* In₄Pt₃ [Cmmm]: r2SCAN electron-phonon coupling constant λ 0.339, electrons' mean free path at 300 K 12.70 nm
* Pt₅Rh [C2/m]: PBEsol density of states within about 0.2 eV of the Fermi level 1.819 states/eV per atom, shear modulus (Hill average) 85.65 GPa, Young's modulus (Hill average) 233.9 GPa, Poisson's ratio (Hill average) 0.365, longitudinal speed of sound in a polycrystal 4.473 km/s, transverse speed of sound in a polycrystal 2.060 km/s
* Cs2AuCuSe2 [C2/m]: r2SCAN lattice constant a 15.69 Å, lattice constant b 5.474 Å, lattice constant c 5.361 Å, density 4.938 g/cm³, mean distance to the nearest neighbour 2.767 Å, β of the conventional cell 91.06 °
* TlPtNb [F4̄3m]: PBEsol hole mass (harmonic mean over directions) 0.189 m_e, shear modulus (Hill average) 54.57 GPa, Young's modulus (Hill average) 147.3 GPa, elastic constant C11 226.1 GPa, elastic constant C12 131.9 GPa
* TlRb₄Br₅ [I4]: HSE06 shear modulus (Hill average) 6.63 GPa, Young's modulus (Hill average) 17.05 GPa, elastic constant C11 27.28 GPa, elastic constant C12 7.92 GPa, elastic constant C13 4.75 GPa, elastic constant C33 29.87 GPa
* AlCd₂AuS₄ [I4̄2m]: PBEsol (remark: doubtful) mean electronic relative permittivity 7.372, long-wavelength refractive index (mean over directions) 2.715
* CaLi₂I₄ [Cmmm]: r2SCAN hole mass (harmonic mean over directions) 0.738 m_e
* Ca₂N₂F [C2/c], under biaxial strain of -2% in the (001) plane: r2SCAN-L density of states within about 0.2 eV of the Fermi level 0.294 states/eV per atom
* Ca₃S₂Se [P3̄m1]: PBEsol formation energy -2.15 eV per atom
* SrHgSi [P63/mmc], +0.8% uniaxial strain along [0001]: r2SCAN (remark: doubtful: the k-mesh, or the interpolation on it, may be too coarse; without LO-TO splitting) highest zone-center phonon frequency 260 cm⁻¹
* GaNb₅ [P2/m], -1.5% [100] uniaxial strain: PBEsol (remark: doubtful: it relaxed to a cell whose proportions differ from the given one's by over 8%) lowest optical phonon at the zone centre (negative if imaginary) 99.70 cm⁻¹
* MgLi2SnTe4 [I-4]: HSE06 calculated band gap 2.03 eV